| Formula | Space group | Case | Theory | Remark | Result |
|---|---|---|---|---|---|
| monoclinic Y4Te2SeS4 | C2/m, No. 12 | - | r2SCAN + spin-orbit coupling | - | undoped Seebeck coefficient (900 K) -780 μV/K |
| hexagonal Ba3InCl3F6 | P6_3/m, No. 176 | - | r²SCAN | - | rms displacement along one axis at 298 K (Ba) 0.099 Å; rms displacement along one axis at 298 K (In) 0.092 Å; rms displacement along one axis at 298 K (Cl) 0.136 Å; rms displacement along one axis at 298 K (F) 0.118 Å |
| orthorhombic NO3Br | P2_12_12_1, No. 19 | positive charge carriers (holes) | r2SCAN + spin-orbit coupling | - | Seebeck coefficient at 300 K (doping 1e+18 per cm³) 584 μV/K; Seebeck coefficient at 300 K (doping 1e+19 per cm³) 387 μV/K; Seebeck coefficient at 300 K (doping 1e+20 per cm³) 200 μV/K; Seebeck coefficient at 300 K (doping 1e+21 per cm³) 73 μV/K |
| monoclinic Ba2GaSnP | P2_1/m, No. 11 | positive charge carriers (holes) | r2SCAN + spin-orbit coupling | The undoped crystal's own electrons and holes change the coefficient by 10 μV/K or more up to 10¹⁹ per cm³ at 300 K, up to 10²⁰ at 600 K and up to 10²⁰ at 900 K, and the second set's often at heavier doping and lower temperature too. Those values hang on the gap, and on giving electrons and holes the same relaxation time. r2SCAN usually makes a gap too narrow. HSE06 gives these bands a gap of 0.25 eV | Seebeck coefficient at 900 K (doping 1e+18 per cm³) 27 μV/K; Seebeck coefficient at 900 K (doping 1e+19 per cm³) 34 μV/K; Seebeck coefficient at 900 K (doping 1e+20 per cm³) 85 μV/K; Seebeck coefficient at 900 K (doping 1e+21 per cm³) 47 μV/K |